Computed values

Crystal & Space group & Theory & Result \\
\hline
intermetallic Ti$_{2}$ZnGa & P4/mmm, no. 123 & r2SCAN meta-GGA & lowest zone-center optical phonon frequency (negative if imaginary) 153.1 cm^-1 \\
Zn$_{3}$PBrI$_{2}$ & Pm, no. 6 & r2SCAN meta-GGA & lowest zone-center optical phonon frequency (negative if imaginary) 37.95 cm^-1; average ε$_{∞}$ 5.091; long-wavelength index of refraction (isotropic average) 2.256 \\
intermetallic Pt$_{4}$Pd$_{6}$LiAu & I4/mmm, no. 139 & DFT (PBEsol) & lowest zone-center optical phonon frequency (negative if imaginary) 58.16 cm^-1 \\
Sc5SbBi4 & Immm & DFT (PBEsol) & lowest zone-center optical phonon frequency (negative if imaginary) 40.82 cm^-1 \\